According to GGA-PBE, InSc₂YN₄ in P4mm (at a pressure of 7.5 GPa) has an electron band mass of 0.25 m₀.

At the PBEsol+D3(BJ) level, ordered InTe₀.₂₅Se₀.₃₇₅S₀.₃₇₅ in Pm shows an electron band mass of 0.09 m₀.

According to GGA-PBEsol, cubic CaZrO3 in Pm-3m has an electron band mass of 0.50 m₀.

According to revPBE, Ti₂ZrPb₃O₉ in Pm (biaxially strained by +1.5% in the (001) plane) (remark: doubtful) has an electron band mass of 1.02 m₀.